First-principles data

At the r2SCAN level, an O atom (bonded to 3 In and 1 Zn; 3.74 Å from the defect) at interstitial H (charge -1; as a hydroxyl; nearest metals Zn at 2.7 Å, In at 2.8 Å, Ga at 2.8 Å, In at 3.0 Å and Zn at 3.1 Å) in amorphous InGaZnO4 with a low mass density of 5.24 g cm⁻³ (remark: such values missed their lab check; a learned potential made the glass; metals trap two of the electrons, and in HSE06 such forms are almost never as stable as charge +1; includes a lasting rearrangement of the glass) shows a C_Q (e²qQ/h) of ¹⁷O of 2.99 MHz and an asymmetry parameter η of the electric field gradient tensor of 0.21.

At the HSE06 on r2SCAN geometries level, an O atom (bonded to 2 Ga and 1 Zn; 3.53 Å from the defect) at interstitial H (charge -1; as a hydroxyl; nearest metals Ga at 2.4 Å, Zn at 2.6 Å, In at 3.0 Å, Ga at 3.1 Å and Zn at 3.3 Å) in amorphous In-Ga-Zn oxide (In:Ga:Zn = 1:3:2) (remark: such values missed their lab check; a learned potential made the glass; metals trap two of the electrons, and in HSE06 such forms are almost never as stable as charge +1; includes a lasting rearrangement of the glass) shows a C_Q (e²qQ/h) of ¹⁷O of 6.07 MHz.

At the r2SCAN level, an O atom (bonded to 1 In, 1 Ga and 1 Zn; 3.05 Å from the defect) at an O vacancy holding one H (charge +1; as H on metal; the missing O was bonded to 2 In and 2 Zn; nearest metals Zn at 1.9 Å, In at 2.0 Å, In at 2.2 Å, Zn at 2.4 Å and Zn at 3.0 Å) in amorphous In-Ga-Zn oxide (In:Ga:Zn = 5:1:6) (remark: such values missed their lab check; a learned potential made the glass; the sign means little, as η is near 1) shows a C_Q (e²qQ/h) of ¹⁷O of 3.69 MHz and an asymmetry parameter η of the electric field gradient tensor of 0.99.

According to HSE06 on r2SCAN geometries, an O atom (bonded to 3 Zn; 3.39 Å from the defect) at an O vacancy holding two H (charge 0; as two H on metals; the missing O was bonded to 4 Zn; nearest metals Zn at 1.7 Å, Zn at 1.8 Å, Zn at 2.8 Å, Zn at 2.9 Å and Zn at 3.7 Å) in amorphous gallium zinc oxide with an atomic Ga:Zn ratio of 1:5 (remark: such values missed their lab check; a learned potential made the glass) has a C_Q (e²qQ/h) of ¹⁷O of 2.70 MHz.

At the HSE06 on r2SCAN geometries level, an O atom (bonded to 1 In and 3 Zn; 3.40 Å from the defect) at interstitial H (charge -1; as a hydroxyl; nearest metals Zn at 2.4 Å, Zn at 2.5 Å, In at 2.7 Å, Zn at 2.8 Å and Zn at 3.3 Å) in amorphous In-Ga-Zn oxide (In:Ga:Zn = 1:1:2) (remark: such values missed their lab check; a learned potential made the glass; metals trap two of the electrons, and in HSE06 such forms are almost never as stable as charge +1; includes a lasting rearrangement of the glass; the sign means little, as η is near 1) shows a C_Q (e²qQ/h) of ¹⁷O of 1.95 MHz.

According to HSE06 on r2SCAN geometries, an O atom (bonded to 1 In, 2 Ga and 1 Zn at 1.87 to 2.22 Å) in amorphous multicomponent oxide with In, Ga and Zn cations in a mole ratio of 2:2:1 (melt-quench model no. 5, without defects) (remark: such values missed their lab check; a learned potential made the glass) has a C_Q (e²qQ/h) of ¹⁷O of -2.24 MHz.

According to LAK on r2SCAN geometries, an O atom (bonded to 2 In, 1 Ga and 1 Zn; 3.47 Å from the defect) at an O vacancy holding one H (charge -1; as H on metal; the missing O was bonded to 2 In and 2 Zn; nearest metals In at 2.2 Å, In at 2.2 Å, Zn at 2.5 Å, Zn at 2.9 Å and Zn at 3.0 Å) in amorphous multicomponent oxide with In, Ga and Zn cations in a mole ratio of 2:1:2 (remark: such values missed their lab check; a learned potential made the glass; it may ionize in a larger cell; metals trap two of the electrons, and in HSE06 such forms are almost never as stable as charge +1; includes a lasting rearrangement of the glass) has a C_Q (e²qQ/h) of ¹⁷O of -1.09 MHz.

At the LAK on r2SCAN geometries level, an O atom (bonded to 3 Ga; 1.63 Å from the defect) at interstitial H (charge -1; as a hydroxyl; nearest metals Ga at 2.4 Å, Zn at 2.4 Å, Ga at 2.7 Å, Ga at 2.9 Å and Ga at 2.9 Å) in amorphous gallium zinc oxide with an atomic Ga:Zn ratio of 2:1 (remark: such values missed their lab check; a learned potential made the glass; metals trap two of the electrons, and in HSE06 such forms are almost never as stable as charge +1; includes a lasting rearrangement of the glass) shows a C_Q (e²qQ/h) of ¹⁷O of -2.09 MHz.

At the LAK on r2SCAN geometries level, an O atom (bonded to 1 Ga and 2 Zn at 1.85 to 1.93 Å) in amorphous In-Ga-Zn oxide (In:Ga:Zn = 4:2:3) (defect-free, quenched sample 2) (remark: such values missed their lab check; a learned potential made the glass) shows a C_Q (e²qQ/h) of ¹⁷O of 5.60 MHz.

According to r2SCAN, an O atom (bonded to 4 In; 3.13 Å from the defect) at interstitial H (charge +1; as a hydroxyl; nearest metals In at 2.5 Å, In at 2.5 Å, In at 2.7 Å, In at 2.8 Å and In at 2.9 Å) in amorphous In2O3 (a-In2O3) (remark: such values missed their lab check; a learned potential made the glass; the sign means little, as η is near 1) has a C_Q (e²qQ/h) of ¹⁷O of 1.90 MHz and an asymmetry parameter η of the electric field gradient tensor of 0.93.